Calculated properties

HSE12 predicts that the (10$\bar{1}$1) face of V$_6$Ta$_7$ (space group No. 166) (8.6 Å thick layer) (remark: doubtful: it includes the strain energy of another functional's geometry) has a surface energy of 2.96 J/m^2. HSE06 predicts that the (101) face of RuMo$_4$Nb$_5$ (space group No. 123) (12.5 Å thick layer) (remark: doubtful: it includes the strain energy of another functional's geometry) has a surface energy of 3.23 J/m^2. MACE-MPA-0 (machine-learned potential) predicts that the (001) face of SnLa$_2$SrO$_6$ (space group No. 14) (6.0 Å thick layer) has a surface energy of 0.78 J/m^2. r2SCAN+D3(BJ)-ATM gives the (001) surface of Fr2HgF2Cl2 (space group I4/mmm) (8.0 Å film) a surface energy of 0.11 J/m^2. HISS predicts that the (010) face of Cu$_5$Ag (space group No. 65) (10.9 Å thick layer) (remark: doubtful: it includes the strain energy of another functional's geometry) has a surface energy of 1.41 J/m^2. SevenNet-0 (machine-learned potential) gives the (101) face of SnSr$_4$P (space group No. 123) (13.1 Å thick layer) a surface energy of 0.27 J/m^2. PBEsol predicts that the (10-10) surface of MgScNi (space group P-62m) (6.1 Å film) has a surface energy of 1.37 J/m^2. r2SCAN gives the (11$\bar{2}$0) face of LaCsTe$_2$ (space group No. 166) (9.4 Å thick layer) a surface energy of 0.42 J/m^2. PET-OMAD-S (machine-learned potential) predicts that the (11$\bar{2}$0) face of Al$_2$In (space group No. 164) (4.5 Å thick layer) has a surface energy of 0.72 J/m^2. r2SCAN gives the (11$\bar{2}$0) face of Hf$_3$O (space group No. 182) (8.3 Å thick layer) a surface energy of 2.64 J/m^2. PBEsol gives the (10-10) surface of ScCu3Ga2 (space group P63/mmc) (3.6 Å film) a surface energy of 1.57 J/m^2. HSE06 gives the (010) face of PbBrI (space group No. 62) (11.2 Å thick layer) (remark: doubtful: it includes the strain energy of another functional's geometry) a surface energy of 0.14 J/m^2. HSEsol gives the (001) surface of NiV2S4 (space group C2/m) (10.4 Å film) (remark: doubtful: it includes the strain energy of another functional's geometry) a surface energy of 2.01 J/m^2. PBEsol gives the (110) face of InPdPtZr (space group No. 216) (4.6 Å thick layer) a surface energy of 1.44 J/m^2. r2SCAN predicts that the (001) face of PdSe$_2$ (space group No. 205) (9.3 Å thick layer) has a surface energy of 0.26 J/m^2. r2SCAN+SOC predicts that the (001) face of PtRu$_6$Ta$_5$ (space group No. 71) (12.7 Å thick layer) (remark: doubtful: it includes the strain energy of another functional's geometry) has a surface energy of 2.89 J/m^2.